Computed values

r2SCAN meta-GGA gives the (110) surface of La2OSe2 (Cmc21) (12.0 Å film) an E_vac − E_VBM of 5.14 eV.